a constant relaxation time in r2SCAN with spin-orbit coupling predicts that TiRuRhIn in R-3m (temperature: 300, doping: 20) has a Seebeck coefficient with 10²⁰ electrons per cm³ at 300 K from the bands alone of -7 μV/K and a Seebeck coefficient with 10²⁰ holes per cm³ at 300 K from the bands alone of -4 μV/K.

a constant relaxation time in r2SCAN predicts that K₂CdSn in Cmcm (temperature: 300, doping: 20) has a Seebeck coefficient with 10²⁰ electrons per cm³ at 300 K from the bands alone of -104 μV/K and a Seebeck coefficient with 10²⁰ holes per cm³ at 300 K from the bands alone of 114 μV/K.